Calculated properties

formula & space group & method & formation enthalpy [eV/atom] \\
\hline
Ni2Ta4O11 & P1 & PBE & -2.3 \\
Pb5CuF12 & #38 & r2SCAN & -2.4 \\